the reaction Mo((CH3)3CN)2Cl2* → Mo(CH3C(CH2)(CH3)N)((CH3)3CN)Cl2* + H* on Mo(110) precovered with 6.8 N per nm², 1.75 nm² cell
functional: r²SCAN+rVV10//rev-vdW-DF2
remark: the same calculation in rev-vdW-DF2 missed its lab check on clean surfaces' barriers; the surface itself rearranges; the layer rearranges into a higher form than its reference, and a lower one may exist
reverse activation barrier from the separately adsorbed products: 1.44 eV
energy of the transition state relative to the gas-phase reactant: -2.69 eV

bare (0001)-oriented β-Si3N4 surface, C atom (in C2H5S; bonded to 2 H, C and S) of reacted EtSH (split into C2H5S (on N and Si) and H (on Si)), θ = 0.67 nm⁻²
functional: r²SCAN ΔSCF on r²SCAN+rVV10 geometries
remark: not checked against measurements; the surface is metastable, as it has a lower form; other products may be lower
core-level C 1s binding-energy shift (relative to C bonded to 2 H, C and S in gaseous EtSH): -0.61 eV
initial-state part of the C 1s shift (relative to C bonded to 2 H, C and S in gaseous EtSH): 1.05 eV
final-state (screening) part of the C 1s shift (relative to C bonded to 2 H, C and S in gaseous EtSH): -1.66 eV

conversion of adsorbed Al(C2H5)2 and adsorbed TaCl5 into adsorbed Al(C2H5)2Cl and adsorbed TaCl4 on Al-terminated Al3Ta(110)
functional: optB88-vdW//rev-vdW-DF2
remark: this method puts whole depositions too far uphill; the program warned about an electronic state
reaction energy (each species adsorbed separately): -1.39 eV

gallium–niobium neutral-atom pair in isolation, lowest electronic state found, head-on collision, vs. center-of-mass energy
functional: scalar-relativistic Hartree-Fock
remark: not checked against measurements
distance of closest approach (at 1000 eV): 0.613 Å
distance of closest approach (at 3000 eV): 0.4344 Å

an isolated pair of neutral H and Sc atoms, lowest electronic state found, relative to the separate atoms
functional: scalar-relativistic PBE0
remark: not checked against measurements
interaction energy (1.2 Å apart): 0.708 eV
interaction energy (1.3 Å apart): -0.503 eV
interaction energy (1.4 Å apart): -1.304 eV

Se/h-BN (one atom on a pristine free-standing monolayer), at the landing position
functional: HSE06-D3(BJ) on r²SCAN+rVV10 geometries
theoretical gap between the filled and empty levels at Γ (in a periodic sheet of 72 atoms): 3.61 eV

a free-standing (111) film of 5 cation layers cut from monoclinic (P21/c) Hf0.5Zr0.5O2, Hf and Zr in alternate planes, with 4 HF taken up on each face per 49 Å² cell
functional: one-shot HSE06 on r²SCAN+rVV10 orbitals and geometries
remark: not checked against measurements; sensitive to the arrangement of H; the k-mesh can miss a band edge
ionisation energy (face with the higher vacuum level): 8.30 eV
ionisation energy (face with the lower vacuum level): 8.25 eV
electron affinity (face with the higher vacuum level): 2.71 eV
electron affinity (face with the lower vacuum level): 2.65 eV
theoretical band gap (counting any surface states): 5.60 eV

hydrogen-terminated Si(110) surface, reaction SiH4(g) + H* → SiH3* + H2(g) (exchange with a surface group; the molecule's Si atom gives one of its own H atoms to the leaving group, and takes the surface's) at a surface Si atom, 1.25 nm² simulation cell
functional: transition-state theory on HSE06-D3(BJ)//r²SCAN+rVV10
remark: not checked against measurements
log10 of the rate of crossing the barrier in s⁻¹ (from the gas at 1 Torr, per free site, 400 °C): -10.7
log10 of the rate of crossing the barrier in s⁻¹ (from the gas at 1 Torr, per free site, 600 °C): -6.9
log10 of the rate of crossing the barrier in s⁻¹ (from the gas at 1 Torr, per free site, 800 °C): -4.4
log10 of the rate of crossing the barrier in s⁻¹ (from the gas at 1 Torr, per free site, 1000 °C): -2.7

Rh(EtCp)(CO)2 adsorbed on Rh(111)
functional: detailed balance with unit sticking on RPBE//rev-vdW-DF2
remark: the same calculation in rev-vdW-DF2 missed its lab check on binding energies
log10 of the desorption rate constant in s⁻¹ (200 °C): 4.8
log10 of the desorption rate constant in s⁻¹ (300 °C): 7.2
log10 of the desorption rate constant in s⁻¹ (400 °C): 8.9

Ir(EtCp)(cod) adsorbed on Al/Ir-terminated IrAl(110) precovered with 4.5 Al per nm², 1.79 nm² cell, cod: 1,5-cyclooctadiene
functional: r²SCAN+rVV10//rev-vdW-DF2
remark: the same calculation in rev-vdW-DF2 missed its lab check on clean surfaces
adsorption energy (negative if bound): -3.14 eV

the gas-phase dissociative ionization e⁻ + BMeBr → BBr⁺ + CH3 + 2 e⁻
functional: CCSD(T)//ωB97X-D3(BJ)
remark: not checked against measurements
thermochemical threshold energy at 0 K: 12.42 eV

a-InZnO (In:Zn = 1:5), Zn atom (bonded to 4 O; 2.53 Å from the defect) at interstitial H (charge +1; as a hydroxyl; nearest metals Zn at 2.4 Å, Zn at 2.5 Å, Zn at 2.5 Å, Zn at 2.6 Å and Zn at 2.7 Å)
functional: HSE06 on r²SCAN geometries
remark: such values missed their lab check; a learned potential made the glass; includes a lasting rearrangement of the glass
quadrupole coupling C_Q of ⁶⁷Zn: -20.7 MHz

4H-SiC(11-20)/SiO2 interface structure, Si atom (bonded to 1 F at 1.60 Å and 3 C at 1.83 to 1.86 Å; bonded to the added F; 0.9 Å into the 4H-SiC from the interface) at a Si dangling bond (backed by three C) with added F (charge 0; 0.2 Å into the 4H-SiC from the interface) in a stack
functional: PBEsol ΔSCF on HSE06 geometries
remark: atoms' shifts narrowly missed their lab check; one small model of the interface; the frozen core made Si's shifts 12% too large in test molecules
core-level Si 2p binding-energy shift (relative to the mean line inside the 4H-SiC without the defect): 0.67 eV
initial-state part of the Si 2p shift (relative to the mean line inside the 4H-SiC without the defect): 0.29 eV
final-state (screening) part of the Si 2p shift (relative to the mean line inside the 4H-SiC without the defect): 0.38 eV

B2 BePd (Pm-3m), at the r2SCAN equilibrium geometry
functional: HSE06 + Boltzmann transport with a constant mean free path
remark: not checked against measurements; the lattice has imaginary phonons at 295 K in one or more functionals
transverse orbital magnetoresistance Δρ/ρ (averaged over three axes, with field times mean free path at 100 T nm): 0.83 %
transverse orbital magnetoresistance Δρ/ρ (averaged over three axes, with field times mean free path at 1000 T nm): 25 %
longitudinal orbital magnetoresistance Δρ/ρ (averaged over three axes, with field times mean free path at 100 T nm): 0.084 %
longitudinal orbital magnetoresistance Δρ/ρ (averaged over three axes, with field times mean free path at 1000 T nm): 2.3 %

initially bare m-ZrO2(-111) after substitution of 5.3 O/nm² by 2 F per O removed, reaction O(surface) + F2(g) → 2 F(surface) + 1/2 O2(g), in-plane supercell area: 1.33 nm2
functional: rev-vdW-DF2//r²SCAN+rVV10
remark: not checked against measurements
mean reaction energy (from zero up to this coverage): -4.79 eV

a-InZnO (In:Zn = 1:1), H on metal at interstitial H (charge -1)
functional: HSE06 on r²SCAN geometries
remark: such values missed their lab check, which had only other elements; a learned potential made the glass; some sites may ionize in a larger cell; some sites include a lasting rearrangement of the glass; most sites probably have a lower form
size of the quadrupole coupling C_Q of ²H (mean over 16 sites): 0.059 MHz
size of the quadrupole coupling C_Q of ²H (lowest of 16 sites): 0.030 MHz
size of the quadrupole coupling C_Q of ²H (highest of 16 sites): 0.097 MHz
scatter (1σ) of the size of the quadrupole coupling C_Q of ²H (over 16 sites): 0.018 MHz
size of the quadrupole coupling C_Q of ²H (mean over the 3 sites where it's bonded to 2 In): 0.050 MHz
size of the quadrupole coupling C_Q of ²H (mean over the 6 sites where it's bonded to 1 In and 1 Zn): 0.073 MHz

polar o-HfO2 with 6.25% of the cations replaced by Yb and 1.56% of the O sites left vacant as compensation, σ = 0, single SQS configuration, Hf30Yb2O63
functional: r²SCAN+rVV10
remark: not checked against measurements
mean optical permittivity: 4.67

reaction HCl* → Cl* + H* on Si-terminated tetragonal MoSi2(112) precovered with 4.8 Cl per nm², periodic surface cell of 1.24 square nanometres
functional: RPBE//rev-vdW-DF2
remark: the surface itself rearranges; the layer rearranges into a higher form than its reference, and a lower one may exist; the reactant is unbound in this method, so this means little
activation barrier from the adsorbed reactant: 0.78 eV

alpha-quartz SiO2 (P3_221), Si-site As paired with Si-site Al, charge 0, atom: O with 1 As at 1.64 Å and 1 Al at 1.81 Å, 1.6 Å from the defect
functional: r²SCAN ΔSCF
remark: such values missed their lab check
core-level O 1s binding-energy shift (relative to the perfect crystal): 0.21 eV
initial-state part of the O 1s shift (relative to the perfect crystal): 0.78 eV
final-state (screening) part of the O 1s shift (relative to the perfect crystal): -0.57 eV

gas-phase reaction Ru(chd)(CO)2 + cyclo[NHSiH2NHSiH2] → RuH(cyclo[NSiH2NHSiH2])(chd)(CO)2, second reactant: a molecular model of a silazane ring of two Si; surface modeled: silicon nitride; chd: 1,3-cyclohexadiene
functional: transition-state theory with Eckart tunneling on PBE0-D3(BJ)//ωB97X-D3(BJ)
remark: not checked against measurements; the pair has a much lower bound form, so the molecule may stay on the site instead; a structure keeps a stray imaginary mode
log10 of the rate constant in cm³ molecule⁻¹ s⁻¹ (100 °C, high-pressure limit): -24.5
log10 of the rate constant in cm³ molecule⁻¹ s⁻¹ (200 °C, high-pressure limit): -22.7
log10 of the rate constant in cm³ molecule⁻¹ s⁻¹ (300 °C, high-pressure limit): -21.4
log10 of the rate constant in cm³ molecule⁻¹ s⁻¹ (400 °C, high-pressure limit): -20.5

cesium–lanthanum neutral-atom pair in isolation, lowest-energy electronic solution found, classical scattering integral over the repulsive part of the pair potential, energy as E_CM
functional: scalar-relativistic ωB97M-V
remark: not checked against measurements
momentum-transfer cross section (at 100 eV): 6.91 Å²
momentum-transfer cross section (at 300 eV): 4.14 Å²
momentum-transfer cross section (at 1000 eV): 2.19 Å²
momentum-transfer cross section (at 3000 eV): 1.15 Å²

InP (F-43m) with C on 3.12% of the P sites (6.1×10²⁰ cm⁻³), periodic array of neutral dopants, at the undoped r2SCAN+rVV10 lattice, no spin-orbit coupling
functional: HSE06 on r²SCAN geometries
remark: this method missed its lab check
rise of the absorption edge: 0.209 eV
optical effective mass of the holes: 0.504 m_e
unscreened plasma energy: 1.30 eV

Sc-doped orthorhombic Pbcn HfO2 with 12.5% of cation sites doped and charge-compensating O vacancies on 3.12% of O sites, σ = 0, single SQS configuration, Hf28Sc4O62
functional: r²SCAN+rVV10
volume per cation site: 36.06 Å³

the gas-phase dissociation InMe(OMe)2 → InMe(OMe) + OCH3
functional: PBE0-D3(BJ)//ωB97X-D3(BJ)
remark: not checked against measurements
bond dissociation energy at 0 K: 2.85 eV